Computed values

We ran MS2 on Li substituting for Zn in β-brass (CuZn) (Pm-3m) (25% Li) and found that its DOS near EF (about ±0.4 eV) is 0.264 states/eV per atom.
We ran DFT (LDA) on Ga2NP (R3m) (remark: doubtful) and found that its DOS near EF (about ±0.4 eV) is 0.068 states/eV per atom.
We ran DFT (PBEsol) on a Sn-on-As substitution in In2GaAsSb2 (Pmn2_1) (1/4 substitution) and found that its unit-cell edge length a is 4.422 Å, its unit cell dimension b is 13.25 Å, its lattice constant c is 6.327 Å, its ⟨d⟩ from the doped site to its 4 NNs is 2.727 Å and its ΔV_atom/V_atom is 1.820 %.
When a neutral C interstitial in Ge7C (P3m1) (32-atom simulation cell) is calculated with TPSS, the DOS near EF (about ±0.4 eV) is 0.157 states/eV per atom.
We ran r2SCAN+rVV10 on Ti substituting for Sb (site 2 of 3) in GeBiSb3Se7 (P3m1) (1 in 12) and found that its substitutional energy is -2.2 eV.
We ran DFT (PBEsol) on the (11-20) surface of RbGdS2 (R-3m) (8.1 Å film) and found that its VBM depth below vacuum is 4.4 eV.
We ran DFT (PBEsol) on cesium hexachloropalladate(IV) (Fm-3m) and found that its calculated E_gap is 1.4 eV.
We ran DFT (PBEsol) on a (11-20) slab of β-nickel(II) sulfide (film thickness 18.8 Å) and found that its work function φ is 5.2 eV.
We ran revPBE on Sb substituting for Te in rock-salt BaTe (Fm-3m) (1 in 16) and found that its net spin magnetic moment per cell is 1 μB and its largest local magnetic moment (spin contribution) is 0.546 μB.
We ran DFT (PBE) on ordered Cd0.5Zn0.5Te (P3m1) and found that its calculated lowest direct bandgap is 0.614 eV.
When a neutral missing Ag atom in Au3Ag (C2/m) (36-atom simulation cell, Au-rich chemical potentials) is calculated with DFT (r2SCAN) (remark: doubtful: it includes the strain energy of another functional's geometry), the formation energy is 0.3 eV.
When Na2TaNbO6 (R3) is calculated with SevenNet-0 (machine-learned potential), the bulk modulus B0 is 111 GPa.
We ran hybrid DFT (HSE06) on a (11-20) slab of BeCdHgSe3 (P3m1) (film thickness 6.1 Å) and found that its electron affinity χ is 3.9 eV.
We ran DFT (PBEsol) on a (10-10) slab of L11 PtAg (R-3m) (film thickness 5.7 Å) and found that its work function φ is 5.1 eV.
We ran DFT (PBEsol) on a (010) slab of β-silver telluride (P2_1/c) (film thickness 4.4 Å) and found that its electron affinity χ is 4.0 eV.
When rhombohedral K2Sn2O3 (R-3m) is calculated with DFT (PBEsol), the ρ is 4.092 g/cm^3, the nearest-neighbor distance averaged over all atoms is 2.309 Å, the unit-cell edge length a is 6.025 Å, the lattice constant c is 14.08 Å and the mean interatomic distance between potassium and its 6 nearest neighbouring atoms is 2.967 Å. As measured, it has a density of 3.98 g/cm³ (rhombohedral) and a = 6.001, c = 14.327 Å (rhombohedral, X-ray diffraction).
We ran WC on Mg substituting for Si (next to 4 Si) in Ge2Si5C (I-4) (1 in 20) (remark: doubtful: it includes the strain energy of another functional's geometry) and found that its substitutional energy is 2.3 eV.
When NbSi2C3 (P3m1) is calculated with rSCAN, the DOS near EF (about ±0.4 eV) is 0.339 states/eV per atom.
When a (11-20) slab of GaAlPSb (P3m1) (film thickness 12.3 Å) is calculated with SCAN (remark: doubtful: it includes the strain energy of another functional's geometry), the surface energy per unit area is 0.5 J m⁻².
We ran MEAM (force field) on a (100) slab of Fe2CoNi (I4/mmm) (film thickness 5.5 Å) and found that its surface energy per unit area is 2.2 J m⁻².
We ran DFT (PBEsol) on a (101) slab of Sc2BiO4Br (P4/mmm) (film thickness 7.2 Å) and found that its nearest-neighbor distance averaged over all atoms is 2.089 Å, its slab thickness d between the centres of the outermost atoms is 6.243 Å and its shortest interatomic distance d_min is 1.904 Å.
When Zr2SnSiO8 (I-4m2) is calculated with DFT (PBE), the low-frequency dielectric constant is 37.
We ran DFT (PBEsol) on a neutral missing N atom in HfZrCN (R3m) (28-atom simulation cell) and found that its average displacement of first-nearest-neighbor atoms away from the defect site is 0.063 Å and its maximum host-atom displacement is 0.067 Å.
When the (110) surface of B2 AlRu (Pm-3m) (6.3 Å film) is calculated with BLYP, the DOS near EF (about ±0.2 eV) is 0.940 states/eV per atom.
When a (0001) slab of alpha-quartz-type beryllium fluoride (film thickness 8.7 Å) is calculated with DFT (LDA) (remark: doubtful: it includes the strain energy of another functional's geometry), the surface energy per unit area is 1.1 J m⁻².
We ran DFT (PBE) on a (001) slab of alpha-Sr2VO4 (I4/mmm) (film thickness 6.4 Å) and found that its surface energy per unit area is 0.6 J m⁻².
When a Ga-on-Si substitution (site 4 of 9) in Sn5Si9 (Cm) (1/27 substitution) is calculated with DFT (r2SCAN), the DOS near EF (about ±0.4 eV) is 0.076 states/eV per atom.
We ran HSEsol on a (111) slab of diamond cubic silicon (6.3 Å slab, dangling bonds saturated with H) and found that its calculated lowest direct bandgap is 2.703 eV. As measured, bulk Si (diamond, Fd-3m) has a smallest direct gap of 3.4 eV (approximate).
We ran rev-vdW-DF2 on a Br-on-S substitution (next to 1 Zr) in Pb2ZrTiO4S2 (I4mm) (1/6 substitution) (remark: doubtful: it includes the strain energy of another functional's geometry) and found that its substitutional energy is 0.8 eV.
When Si2CGe (P3m1) is calculated with DFT (r2SCAN), the unit-cell edge length a is 3.466 Å and the lattice constant c is 11.73 Å.
When the (110) surface of Zr2TiN3 (I4/mmm) (9.0 Å film) is calculated with DFT (PBE), the DOS near EF (about ±0.2 eV) is 0.464 states/eV per atom.
When a (11-20) slab of InB3P2Sb2 (R3m) (film thickness 3.7 Å) is calculated with DFT (PBE), the surface energy per unit area is 0.4 J m⁻².